First-principles data

Formula  Space group  Functional  Elastic stiffness C44 [GPa]  Elastic stiffness C55 [GPa]  Elastic stiffness C66 [GPa]
Ti3Nb3B4  Amm2, #38  r2SCAN meta-GGA  159  160  177